DFT results

Calculations on NiRuSi$_{4}$ in R-3m with revPBE yield a DOS within ~0.2 eV of E$_{F}$ of 0.355 states/eV per atom.